1. AgIO4 (space group I-42m, tetragonal): PBE0 calculated energy gap between occupied and unoccupied states 2.445 eV
2. LuSc2N3 (space group C2/m): PBEsol calculated energy gap between occupied and unoccupied states 0.000 eV
3. AlAs4BGa2 (space group P3m1, trigonal): r²SCAN calculated energy gap between occupied and unoccupied states 0.112 eV
4. BaCCd2Te (space group P3m1, trigonal), Sb_{Te}, 1-in-6 replacement: PBE+D3 (remark: doubtful: the moment doesn't fit the electron count, so bands are partly filled on this k-mesh) calculated energy gap between occupied and unoccupied states 0.000 eV
5. SSe3SnZr (space group P3m1, trigonal), Sb_{Sn}, 1-in-4 replacement: LDA calculated energy gap between occupied and unoccupied states 0.000 eV
6. CaGe2 (space group P-3m1, trigonal), Na_{Ca}, 1-in-9 replacement: PBE calculated energy gap between occupied and unoccupied states 0.000 eV
7. ordered Ge0.4Si0.6 (space group Imm2, orthorhombic), neutral V_{Si} (site 1 of 6), calculated in a cell of 30 atoms: optB88-vdW calculated energy gap between occupied and unoccupied states 0.000 eV
8. rhombohedral F3Ga, neutral F_{i}, calculated in a cell of 32 atoms: HSE06@PBE calculated energy gap between occupied and unoccupied states 4.544 eV, net spin magnetisation per cell 1 Bohr magnetons, highest spin moment of any atom 0.535 Bohr magnetons
9. rhombohedral graphite (C), neutral Li_{i}, biaxial ε_∥ = -0.75% on (0001), 32 atoms/cell: vdW-DF-cx calculated energy gap between occupied and unoccupied states 0.000 eV
10. FeSi-type CoGe, Ga_{Ge}, 1-in-16 replacement: PBEsol calculated energy gap between occupied and unoccupied states 0.000 eV
11. Ga2AlSb3 (space group P1): AM05 calculated energy gap between occupied and unoccupied states 0.092 eV
12. Ge8S2Se3Te3 (space group Pm, monoclinic), Bi_{Ge} (site 4 of 8), doped with 12.5% bismuth: r²SCAN calculated energy gap between occupied and unoccupied states 0.000 eV
13. Mo2SSe2Te (space group P3m1, trigonal), Br_{Se} (site 1 of 2), 1-in-8 replacement: PBE+D3(BJ) calculated energy gap between occupied and unoccupied states 0.000 eV
14. SiSn (space group Pmm2), As substituting for Sn (site 3 of 4), 25% As: PBE calculated energy gap between occupied and unoccupied states 0.000 eV
15. In6SSe2Te3 (space group P3m1, trigonal), Cd_{In} (site 5 of 6), doped with 16.7% cadmium: PBEsol+D3(BJ) calculated energy gap between occupied and unoccupied states 0.000 eV
16. ordered Sn0.25Si0.75 (space group R3m, rhombohedral), B_{Si} (site 2 of 6), 1-in-24 replacement: WC calculated energy gap between occupied and unoccupied states 0.000 eV